Computed values

At the DFT (r2SCAN) level, the (001) surface of Y2NiSb2 [P-4m2] (remark: on (001), next to Sb and Y) shows a H2 dissociation barrier starting from the gas-phase molecule at the r2SCAN level of 1.12 eV, a ΔE‡_diss(H2*, r²SCAN) of 1.27 eV, an energy of the H2 dissociation transition state with the r2SCAN functional of 1.12 eV and a DFT-r2SCAN energy of side-by-side H2 dissociation products of 1.06 eV.
At the DFT (r2SCAN) level, the rhombohedral Ba3NiO4 (0001) surface [No. 167] (remark: on (0001), next to Ba and O) shows a H2 dissociation barrier starting from the gas-phase molecule at the r2SCAN level of 0.11 eV, a ΔE‡_diss(H2*, r²SCAN) of 0.21 eV, an energy of the H2 dissociation transition state with the r2SCAN functional of 0.11 eV and a DFT-r2SCAN energy of side-by-side H2 dissociation products of -0.12 eV.
According to DFT (r2SCAN), the hexagonal LiNiSn (10-12) surface [No. 194] (remark: on (10−12), with the saddle 0.22 eV below the gas) has a H2 dissociation barrier starting from the gas-phase molecule at the r2SCAN level of 0 eV.
According to DFT (r2SCAN), the monoclinic Zr2GeSiSe2 (001) surface [No. 11] (remark: on (001), nearest to Se and Zr) has a H2 dissociation barrier starting from the gas-phase molecule at the r2SCAN level of 1.91 eV, a DFT-r2SCAN energy of side-by-side H2 dissociation products of 1.68 eV and an energy of the H2 dissociation transition state with the r2SCAN functional of 1.91 eV.
According to DFT (r2SCAN), the (10-10) surface of Hf2Ga2N [P63/mmc] (remark: on (10−10), with the saddle 0.06 eV below the gas) has a H2 dissociation barrier starting from the gas-phase molecule at the r2SCAN level of 0 eV.
At the DFT (r2SCAN) level, the orthorhombic YMg4Cu (110) surface [No. 65] (remark: on (110), nearest to Mg) shows a H2 dissociation barrier starting from the gas-phase molecule at the r2SCAN level of 0.6 eV and an energy of the H2 dissociation transition state with the r2SCAN functional of 0.60 eV.
At the DFT (r2SCAN) level, the monoclinic BiRe2O6 (100) surface [No. 15] (remark: on (100), nearest to O) shows a H2 dissociation barrier starting from the gas-phase molecule at the r2SCAN level of 0.57 eV, a ΔE‡_diss(H2*, r²SCAN) of 0.66 eV and an energy of the H2 dissociation transition state with the r2SCAN functional of 0.57 eV.
According to DFT (r2SCAN), the tetragonal PbY2O2 (103) surface [No. 139] (remark: on (103), next to Pb and Y) has a H2 dissociation barrier starting from the gas-phase molecule at the r2SCAN level of 0.44 eV, a ΔE‡_diss(H2*, r²SCAN) of 0.60 eV, an energy of the H2 dissociation transition state with the r2SCAN functional of 0.44 eV and a DFT-r2SCAN energy of side-by-side H2 dissociation products of -0.15 eV.
At the DFT (r2SCAN) level, the monoclinic La3Si2O (110) surface [No. 15] (remark: on (110), with the saddle 0.07 eV below the gas) shows a H2 dissociation barrier starting from the gas-phase molecule at the r2SCAN level of 0 eV.
At the DFT (r2SCAN) level, the CrB-type YSi (010) surface (remark: on (010), next to Si and Y) shows a H2 dissociation barrier starting from the gas-phase molecule at the r2SCAN level of 0.24 eV, a ΔE‡_diss(H2*, r²SCAN) of 0.41 eV, an energy of the H2 dissociation transition state with the r2SCAN functional of 0.24 eV and a DFT-r2SCAN energy of side-by-side H2 dissociation products of -0.30 eV.
According to DFT (r2SCAN), the (010) surface of AuGaTe2 [Pmc21] (remark: on (010), next to Au) has a H2 dissociation barrier starting from the gas-phase molecule at the r2SCAN level of 0.94 eV, an energy of the H2 dissociation transition state with the r2SCAN functional of 0.94 eV and a DFT-r2SCAN energy of side-by-side H2 dissociation products of 0.78 eV.
According to DFT (r2SCAN), the (001) surface of NdBi15SbOSe10 [Pm] (remark: on the Se side of (001), nearest to Bi and O) has a H2 dissociation barrier starting from the gas-phase molecule at the r2SCAN level of 1.01 eV, a ΔE‡_diss(H2*, r²SCAN) of 1.13 eV and an energy of the H2 dissociation transition state with the r2SCAN functional of 1.01 eV.